Calculated properties

interstitial O near the a-Al2O3/a-In3GaZn2O8 interface, located 2.4 Å from interface 1 within a-In3GaZn2O8, at q = +2 bonded to 2 Ga + 1 O, at q = -2 bonded to 2 Ga + 1 Zn | HISS (remark: one site in one model; shallow levels aren't counted; the defect moves or rebonds away from this site; its depth differs with its charge) | thermodynamically stable charge state with EF at the valence band maximum of amorphous In3GaZn2O8: 2 e | stable defect charge for the Fermi level at the bottom of the conduction band of amorphous In3GaZn2O8: -2 e
nitrogen on the oxygen site near the interface of a-HfO2 on a-In3GaZn2O8, layer: amorphous In3GaZn2O8, distance from interface 1: 6.4 Å, bonded atoms: 1 Ga + 2 In + 1 Zn | TASK (remark: one site in one model; shallow levels aren't counted; includes a wider rearrangement of the stack; a more oxidized form may be more stable; its depth differs with its charge) | thermodynamically stable charge state with EF at the valence band maximum of amorphous In3GaZn2O8: 5 e | stable defect charge for the Fermi level at the bottom of the conduction band of amorphous In3GaZn2O8: -1 e